- Cu2 Se3 Si1 (Cc, No. 9): DFT (r2SCAN) lattice thermal conductivity in its best direction at 300 K by the Boltzmann equation in r2SCAN 3.87 W/(m K)